First-principles data

[GGA-PBEsol] anion-substituted WZ ZnO ([Se] = 8.33% of anions), no applied stress or strain, Zn48O44Se4 cell, mono-domain (remark: not checked against measurements): elastic constant C11 = 184 GPa, elastic constant C12 = 110 GPa, elastic constant C13 = 100 GPa, elastic constant C33 = 208 GPa, elastic constant C44 = 34 GPa
[r2SCAN-D4/SMD//B3LYP-D4] the aqueous cleavage of the Si-H bond of Si(SiH3)(PH2)(OH)-H (a cluster model of silicon with phosphorus) by OH⁻, 3 further explicit waters, etchant at 1 mol/L, associative path (remark: this method missed its lab check): overall free-energy barrier ΔG‡ (25 °C, largest climb from the reactants or any earlier minimum) = 55.3 kJ/mol, log10(k_Eyring/s⁻¹) per bond at 25 °C with 1 mol/L etchant = 3.1
[r2SCAN on r2SCAN+rVV10 geometries] hydroxylated (0001) slab of hexagonal La2O3 (OH coverage: 10.0 nm⁻²), Hf atom (in C4H12HfN2; bonded to 2 N, and to 3 O of the surface) of the adsorbed product of the step O-H* + O-Hf(NMe2)3* → (O)2Hf(NMe2)2* + HNMe2 (earlier: Hf(NMe2)4 binds at O-H and loses NMe2 as HNMe2), at a coverage of 0.83/nm² (remark: one of several forms of this termination; the surface is metastable, as it has a lower form; the product may have lower forms): Bader effective charge of hafnium in the ground state = 2.45 e
[r2SCAN-D4/SMD//B3LYP-D4] aqueous-phase reaction Ge(GeH3)(SiH3)(OH)-GeH3 + HF2⁻ (Ge–Ge cleavage, SiGe cluster model), adduct-free direct pathway, 1 M etchant, 3 added explicit waters (remark: this method missed its lab check; no saddle was found, so a constrained structure stands in for it): ΔG‡ of the first step (concerted Ge–F formation and Ge–Ge cleavage) measured from the separated reactants at 25 °C = 120.9 kJ/mol
[r²SCAN] HZO (space group Pc), N–vacancy complex (NO–VO), polar orthorhombic phase, alternating Hf and Zr (001) layers, charge state +3, one O site coordinated by 2 Hf (2.04–2.14 Å) and 1 Zr (2.17 Å), the other by 2 Zr (2.03–2.16 Å) and 1 Hf (2.13 Å): Bader charge on a single Hf atom at 1.8 Å from the defect centre = 2.58 e, Bader charge on a single O atom at 1.9 Å from the defect centre = -0.95 e, Bader charge on a single O atom at 2.3 Å from the defect centre = -1.33 e, Bader charge on a single Zr atom at 2.4 Å from the defect centre = 2.60 e, Bader charge on a single Hf atom at 2.7 Å from the defect centre = 2.61 e, Bader charge on a single O atom at 3.0 Å from the defect centre = -1.33 e
[DD-PBE0 on HSE06 geometries] 4H-silicon carbide (space group P6_3mc), O on the C site (OC), 4H polytype, charge +1, spin 1/2, on the hexagonal site of C, about Cs symmetry, nucleus: Si with 4 C at 1.88 to 1.89 Å, 3.09 Å from the atom with the most spin, mean of 2 alike: Voronoi spin population of the atom = 0.012 electrons
[HSE06 on r2SCAN geometries] amorphous oxide of In and Ga in the atomic ratio 1:1, In atom (bonded to 6 O; 3.98 Å from the defect) at an O vacancy holding two H (charge 0; as two H on metals; the missing O was bonded to 1 In and 2 Ga; nearest metals Ga at 1.9 Å, Ga at 2.0 Å, In at 2.2 Å, In at 3.5 Å and Ga at 3.7 Å) (remark: such values missed their lab check, which had only other elements; a learned potential made the glass): ¹¹⁵In NMR quadrupolar coupling parameter C_Q = -232 MHz
[RPBE-D3//r2SCAN+rVV10] NH on hydroxylated α-Al2O3(0001) with 15.3 bridging OH per nm², coverage 0.73 per nm², reacted: NH2 (with H from the surface, on O) (remark: not checked against measurements; other products may be lower): E_ads for reactive adsorption from the gas phase (negative if exothermic) = -2.09 eV
[rev-vdW-DF2] Ru(cymene)(tmm) adsorbed on Ru(0001) precovered with 5.0 H per nm², 1.59 nm² cell, cymene: p-cymene, tmm: trimethylenemethane (remark: the search may have missed a lower arrangement of the layer): shortest C-Ru distance (adsorbate C, surface Ru) = 2.32 Å, shortest H-Ru distance (adsorbate H, surface Ru) = 1.90 Å, longest Ru-C bond length in the adsorbate = 2.32 Å, longest C-C bond length in the adsorbate = 1.53 Å, d(C–H) in the adsorbate = 1.15 Å
[r²SCAN] Ni2Si (space group Pnma), interstitial Si (remark: this method missed its lab check on diffusion in compounds; its lowest form is Si on Ni's site plus Ni interstitial): activation energy for migration along [001] = 0.97 eV, c-axis diffusion activation energy Q, E_f + Em, stoichiometric composition at 300 °C = 5.25 eV, saddle-point energy relative to the unreconstructed defect, along c = 0.43 eV
[transition-state theory on r2SCAN+rVV10] amorphous SiO2 surface with an OH density of 4.1 nm⁻², reaction O-H* + HfCpCl3 → O-HfCl3* + CpH (HfCpCl3 = trichloro(cyclopentadienyl)hafnium) at a full inhibitor layer of bis(dimethylamino)dimethylsilane (bound by SiMe2(NMe2)2 + H* → SiC4H12N* + C2H7N; 2.1 per nm²), surface cell area 1.45 nm², p = 10 Pa (remark: not checked against measurements; an unconfirmed saddle; one patch of a glass that a learned potential made; the separated products may be too high; the slab has a lower form; with estimated vibrations): log10 of the site-normalized net reaction rate in s⁻¹ at 150 °C, with competing channels neglected = -17.7, log10 of the site-normalized net reaction rate in s⁻¹ at 250 °C, with competing channels neglected = -14.8, log10 of the site-normalized net reaction rate in s⁻¹ at 350 °C, with competing channels neglected = -12.8
[harmonic transition-state theory on r2SCAN+rVV10//rev-vdW-DF2] reaction Sc(MeCp)2* + H* → Sc(MeCp)* + MeCpH* on Al/Sc-terminated Al3Sc(111), MeCpH: 1-methylcyclopentadiene (remark: the same calculation in rev-vdW-DF2 missed its lab check on barriers; the surface itself rearranges; only an estimate, as no saddle converged): log10 k_fwd (s⁻¹ per site, unit coverages) at 200 °C = -4.9, log10 k_fwd (s⁻¹ per site, unit coverages) at 300 °C = -1.9, log10 k_fwd (s⁻¹ per site, unit coverages) at 400 °C = 0.2, log10 of the reverse rate constant in s⁻¹ at 300 °C, per site at unit coverages = 4.7
[LAK on r2SCAN geometries] In2O3 (amorphous), In atom (bonded to 5 O; to 6 O without the defect; 2.85 Å from the defect) at an O vacancy holding two H (charge +2; as one H on metal and a hydroxyl; the missing O was bonded to 4 In; nearest metals In at 2.1 Å, In at 2.5 Å, In at 2.8 Å, In at 2.9 Å and In at 3.5 Å) (remark: such values missed their lab check, which had only other elements; a learned potential made the glass): ¹¹⁵In NMR quadrupolar coupling parameter C_Q = 180 MHz
[r2SCAN with HSE06 band edges] ScAl7N8 (space group Cm), Ti interstitial (Ti_i), alloy with an ordered atomic arrangement (remark: a lower state may be missing; a charge may not be stable; a further charge may be stable): lowest stable charge state = -3 e
[r²SCAN] an O vacancy near the interface of amorphous SiO2 on amorphous InGaZnO4 (model 2), 1.8 Å into the amorphous SiO2 from interface 1, total charge 0, reaction: Si-Si + H2O → Si-OH + H-Si (remark: one path at one site in one model; the bonds that change differ from those named; may include a change elsewhere in the stack; not checked against measurements): IS energy referenced to the separated reactants, neutral site and gas-phase H2O = -0.50 eV, formation energy of the final state from the neutral site and gas-phase H2O = -2.77 eV
[PBE0-D3(BJ)//ωB97X-D3(BJ)] gas-phase ion-pair formation e⁻ + AsCl2(SMe) → AsCl2⁺ + SMe⁻ + e⁻ (remark: not checked against measurements): Eth (thermochemical, 0 K) = 9.45 eV
[ωB97M-V//r2SCAN+rVV10] (10-10) LaCl3, reaction La* + TMEDA(g) → La(TMEDA)* (TMEDA = tetramethylethylenediamine) at a top La atom (originally bonded to 8 Cl), surface unit cell of 1.96 nm² (remark: not checked against measurements; a state may be metastable): reaction energy of the ligand's uptake = -1.33 eV
[ωB97M-V//ωB97X-D3(BJ)] gas-phase dissociation ZrCp2Me2⁺ → ZrCpMe2⁺ + Cp (remark: not checked against measurements): 0 K dissociation energy = 2.58 eV
[r²SCAN] N_O in amorphous In-Ga-Zn-O (In:Ga:Zn = 1:1:2), defect with q = 0, N coordination: 2 × Zn (1.89, 1.95 Å) + 1 × In (2.12 Å) (remark: a learned potential made the glass): net atomic charge of that N from Bader analysis = -1.11 e
[ωB97X-D3(BJ)] gaseous W(CO)4(NH3)⁺, doublet, cation of: amminetetracarbonyltungsten: largest ∠C–W–N = 158 degrees
[r2SCAN+rVV10] polar orthorhombic (Pca21) Hf0.5Zr0.5O2 with Ge on 18.8% of the cation sites, stress-free, one quasi-random Hf13Zr13Ge6O64 cell (remark: the polar phase is strongly distorted): effective coordination number (ECN) of O = 2.9, average bond length lav of O = 2.053 Å
[rev-vdW-DF2] step in which surface-bound Al(N(CH3)2)3 and CoCl2 react to leave Al(N(CH3)2)3Cl and CoCl bound to the (110) face of CoAl terminated by aluminum and cobalt (remark: the barrier may be far too high, as the path may not begin at the reactant's lowest pose): cobalt-chlorine distance in the activated complex (bond being broken) = 2.36 Å, Al–Cl distance in the transition state, forming bond = 2.55 Å, imaginary frequency of the transition state (magnitude, rigid slab) = 96 1/cm, net charge on the adsorbate at the saddle point (Bader partitioning) = -1.49 e, ZPE correction to the forward barrier = -0.01 eV
[rev-vdW-DF2//r2SCAN+rVV10] (111) surface of silicon with one H atop every top-layer Si atom, etch step (*Si)GeCl3 + Cl(g) → *Si• + GeCl4(g) (Cl• breaking the last Ge-Si back bond, from the Ge side), surface unit cell of 1.15 nm² (remark: r2SCAN+rVV10 missed its lab check on barriers; its electronic state is in doubt; semilocal DFT tends to lower or remove radicals' barriers; the saddle covers only a later part of the step): Ea from the initial state of the path = 0.17 eV, overall energy barrier, desorption included (largest energy rise from any state to any later state) = 0.35 eV
[rev-vdW-DF2] the reaction Al(CH3)(Cp)* → Al(CH3)* + (Cp)* on Al/Rh-terminated RhAl(110) (remark: this method puts whole depositions too far uphill): energy of reaction with all species adsorbed separately = 0.01 eV
[B3LYP-D4/C-PCM] second transition state in the aqueous cleavage of the Ge-H bond of GeH(GeH3)2-H (a cluster model of germanium) by OH⁻, 3 further explicit waters, etchant at 1 mol/L, direct path with no adduct; at this point: H transfer: Ge–H distance to the leaving group = 3.361 Å, magnitude of the imaginary vibrational frequency = 1286 1/cm
[scalar-relativistic ωB97M-V] selenium–tellurium neutral-atom pair in isolation, lowest state found, classical two-body scattering using the repulsive portion of V(R), COM collision energy (remark: not checked against measurements): transport cross section at 100 eV = 5.04 Å², transport cross section at 300 eV = 3.15 Å², transport cross section at 1000 eV = 1.75 Å², transport cross section at 3000 eV = 0.914 Å²
[r2SCAN+rVV10] amorphous InGaZnO4, reaction In-O + H2O → In-OH + H-O of one molecule with one In-O bond, at the bond with the lowest transition state found (remark: barely checked against measurements; a learned potential made the glass; probably about 0.2 eV too low, to judge by coupled cluster on molecules; the search is unsure in glasses with a metal; the molecule may have easier ways to react; the attacked bond doesn't fully break; includes the molecule's move from another atom, where it may react more easily): activation energy relative to the molecule's lowest-energy state next to the bond = 0.11 eV
[r2SCAN+rVV10] initially bare Al(100), after adsorbing 18.9 Cl per nm², reaction 1/2 Cl2(g) → Cl(surface), 1.27 nm² cell (remark: this method missed its lab check; a rebuilt layer, which a real surface needn't reach): ΔEr averaged over coverage from 0 to this value = -2.27 eV, average reaction energy from 12.6 per nm² to this coverage = -2.02 eV
[optB88-vdW//rev-vdW-DF2] the reaction EtCpH* → (EtCp)* + H* on Rh(111), EtCpH: 1-ethylcyclopentadiene (remark: the same calculation in rev-vdW-DF2 missed its lab check): activation energy from the adsorbed reactant = 0.40 eV, transition-state energy relative to the gas-phase reactant = -1.96 eV
[scalar-relativistic MP2] chromium–copper neutral-atom pair in isolation, lowest electronic state found, relative to the separated-atom limit (remark: not checked against measurements; less sure, as one determinant describes the pair poorly): interatomic potential energy U(r) at r = 1 Å = 74.76 eV, interatomic potential energy U(r) at r = 1.1 Å = 46.40 eV, interatomic potential energy U(r) at r = 1.4 Å = 12.01 eV, interatomic potential energy U(r) at r = 1.6 Å = 4.635 eV
[PBE0-D3(BJ)//ωB97X-D3(BJ)] reaction HfF2Cl2(g) + e⁻ → HfFCl2(g) + F⁻(g) (remark: not checked against measurements): Eth (thermochemical, 0 K) = 3.51 eV
[transition-state theory on r2SCAN+rVV10] a-Si3N4 slab terminated by NH2 (4.3 nm⁻²) and NH (4.3 nm⁻²), reaction Ru(PhEt)(Et-chd) → Ru(PhEt)* + Et-chd (Ru(PhEt)(Et-chd) = (1-ethyl-1,4-cyclohexadiene)(ethylbenzene)ruthenium) at a full inhibitor layer of acetylacetone (enol) (bound by Hacac + NH2* → C5H7O2* + NH3; 3.4 per nm²), less one molecule per cell,, surface cell area 1.16 nm², p = 10 Pa (remark: not checked against measurements; from a constrained structure, not a true saddle; its edge-sharing tetrahedra may be unusually reactive; one patch of a glass that a learned potential made; the slab has a lower form; with estimated vibrations): log10 of the first-order pre-exponential factor for reaction of the adsorbed species in s⁻¹ at 250 °C = 16.0, log10 of the first-order rate constant for reaction of the adsorbed species, in s⁻¹, at 250 °C = 6.4